DFT results

According to HSEsol, W2Nb2CN2 in C2 (Imm2 configuration) has a near-Fermi-level density of states (DOS, window half-width ≈ 0.4 eV) of 0.277 states/eV per atom.